First-principles data

| Compound | Case | Functional | Remark | Thermochemical threshold energy at 0 K [eV] |
|---|---|---|---|---|
| dissociative attachment process e + SeOF → F + SeO⁻ in the gas phase | - | r2SCAN-D4//ωB97X-D3(BJ) | not checked against measurements | 2.11 |
| dissociative attachment process e + POCl3 → Cl + POCl2⁻ in the gas phase | - | B2GP-PLYP-D3(BJ)//ωB97X-D3(BJ) | not checked against measurements | -0.03 |
| the gas-phase dissociative electron attachment e⁻ + BEtCl → BCl⁻ + C2H5 | - | CCSD(T)//ωB97X-D3(BJ) | not checked against measurements | 2.60 |
| the gas-phase dissociative ionization e⁻ + NHtBu → (CH3)2CNH⁺ + CH3 + 2 e⁻ | parent molecule: tert-butylaminyl radical | CCSD(T)//ωB97X-D3(BJ) | not checked against measurements | 9.73 |
| gas-phase dissociative electron attachment e⁻ + Ir(MeCp)(cod) → Ir(cod) + MeCp⁻ | cod: 1,5-cyclooctadiene | B2GP-PLYP-D3(BJ)//ωB97X-D3(BJ) | not checked against measurements | 3.58 |
| dissociative attachment process e + SiCl3(OCH2CF3) → Cl + SiCl2(OCH2CF3)⁻ in the gas phase | - | r2SCAN-D4//ωB97X-D3(BJ) | not checked against measurements | 1.92 |
| gas-phase ion-pair dissociation e⁻ + CHF2O → COF2⁺ + H⁻ + e⁻ | parent molecule: difluoromethoxy radical | r2SCAN-D4//ωB97X-D3(BJ) | not checked against measurements | 12.24 |
| gas-phase ion-pair formation e⁻ + PdMe → Pd⁺ + CH3⁻ + e⁻ | - | PBE0-D3(BJ)//ωB97X-D3(BJ) | not checked against measurements | 10.26 |
| the gas-phase dissociative electron attachment e⁻ + Se(NHMe)2 → Se(NHMe) + NHMe⁻ | - | CCSD(T)//ωB97X-D3(BJ) | not checked against measurements | 1.73 |
| the gas-phase dissociative ionization e⁻ + SnCl3(OEt) → SnCl3 + OEt⁺ (rearranged) + 2 e⁻ | - | r2SCAN-D4//ωB97X-D3(BJ) | not checked against measurements | 9.24 |
| gas-phase electron-impact dissociative ionization NbCl3 + e⁻ → Cl⁺ + NbCl2 + 2e⁻ | - | PBE0-D3(BJ)//ωB97X-D3(BJ) | not checked against measurements | 17.27 |
| gas-phase EI fragmentation pathway W(C2H4)(CO)4 + e⁻ → [W(CO)4]⁺ + C2H4 + 2e⁻ | - | ωB97M-V//ωB97X-D3(BJ) | not checked against measurements; far from the other functionals | 9.61 |
| the gas-phase dissociative ionization e⁻ + ZrMeF3 → ZrF3⁺ + CH3 + 2 e⁻ | - | B2GP-PLYP-D3(BJ)//ωB97X-D3(BJ) | not checked against measurements | 11.06 |
| gas-phase dissociative ionization e⁻ + ZnEtBr → ZnEt⁺ + Br + 2 e⁻ | - | r2SCAN-D4//ωB97X-D3(BJ) | not checked against measurements | 11.17 |
| gas-phase dissociative ionization e⁻ + Hf(CH2Ph)Cl3 → Hf(CH2Ph)Cl2⁺ (rearranged) + Cl + 2 e⁻ | - | ωB97M-V//ωB97X-D3(BJ) | not checked against measurements | 10.72 |
| gas-phase dissociative electron attachment e⁻ + V(vinyl)Cl3 → V(vinyl)Cl2 + Cl⁻ | - | ωB97M-V//ωB97X-D3(BJ) | not checked against measurements; unsure, as CCSD(T) disagrees | -0.57 |
| gas-phase electron-impact dissociative ionization SiCl(NH3) + e⁻ → Cl⁺ + Si(NH3) + 2e⁻ | - | r2SCAN-D4//ωB97X-D3(BJ) | not checked against measurements | 17.34 |
| the gas-phase dissociative ionization e⁻ + Ni(EtCp)2 → Ni(EtCp) + EtCp⁺ + 2 e⁻ | - | r2SCAN-D4//ωB97X-D3(BJ) | not checked against measurements; a ground state's spin is unsure | 11.57 |
| dissociative attachment process e + CH3Br → H + CH2Br⁻ in the gas phase | - | B2GP-PLYP-D3(BJ)//ωB97X-D3(BJ) | not checked against measurements | 3.39 |
| gas-phase electron–WF4Cl collision process yielding the WF4⁺ fragment ion, a neutral Cl atom and 2 free electrons | - | r2SCAN-D4//ωB97X-D3(BJ) | not checked against measurements | 12.19 |
| gas-phase ion-pair formation e⁻ + Ta(NtBu)(NH2)3 → Ta(NtBu)(NH2)2⁺ + NH2⁻ + e⁻ | - | B2GP-PLYP-D3(BJ)//ωB97X-D3(BJ) | not checked against measurements | 9.96 |
| the gas-phase dissociative ionization e⁻ + IrCp(CO)(NH3) → IrCp(CO)⁺ + NH3 + 2 e⁻ | - | PBE0-D3(BJ)//ωB97X-D3(BJ) | not checked against measurements | 8.47 |
| the gas-phase ion-pair formation e⁻ + Hf(NMe2)2 → Hf(NMe2)⁺ + NMe2⁻ + e⁻ | - | PBE0-D3(BJ)//ωB97X-D3(BJ) | not checked against measurements | 9.32 |
| gas-phase EI fragmentation pathway InCl2(OH2) + e⁻ → [InCl2]⁺ + H2O + 2e⁻ | - | PBE0-D3(BJ)//ωB97X-D3(BJ) | not checked against measurements | 8.73 |